Computed values

Nb₄B₂SnSe (space group #187); DFT-LDA; theoretical band gap 0.0 eV
Ta₃NbS₈ (space group #166); vdW-DF-cx; formation energy -1.4 eV/atom
CsKNaSb (space group #164), -4.5% uniaxial deformation along [112̄0]; HSE; mean transverse strain 1.525 %
CaBi₂HfO₆ (space group #146), -2.4% isotropic strain within the (0001) plane; GGA-PBEsol; theoretical smallest direct gap 3.195 eV
MgIn₂Se₂Te₂ (space group #1); GGA-PBEsol (remark: doubtful); static dielectric constant 11
InGaS₂Se (space group #8); HSE; theoretical band gap 1.3 eV
MgAg3 (space group P63/mmc), on the lattice of PdAg3; GGA-PBEsol; density of states within about 0.2 eV of the Fermi level 0.256 states/eV per atom
RhPt₂Sn (space group #123); HSE; lowest optical phonon at the zone centre (negative if imaginary) 107.3 cm⁻¹